tetragonal NaInSe₂ (I4̄2d) by PBEsol → Voigt–Reuss–Hill shear modulus 6.88 GPa, Hill-averaged Young's modulus 18.84 GPa, C11 48.62 GPa, C12 24.50 GPa, C13 24.15 GPa
Ta5Ru (Cmmm) by PBEsol+DMFT → largest local d moment surviving at long times in the paramagnet 0.069 Bohr magnetons, largest instantaneous d-shell magnetic moment 1.525 Bohr magnetons, quasiparticle mass enhancement 1.013